Computed values

Task: estimate the r²SCAN result for an O atom (bonded to 1 In, 1 Ga and 1 Zn; to 1 In, 2 Ga and 1 Zn without the defect; 3.30 Å from the defect) at an O vacancy (charge +2; the missing O was bonded to 2 Ga and 1 Zn; nearest metals Zn at 1.6 Å, Ga at 2.4 Å, Ga at 2.7 Å, Zn at 3.5 Å and Ga at 3.5 Å) in amorphous In-Ga-Zn oxide (In:Ga:Zn = 2:3:1) (remark: such values missed their lab check; a learned potential made the glass; the sign means little, as η is near 1).
Answer: ¹⁷O C_Q 1.42 MHz and ηQ 0.94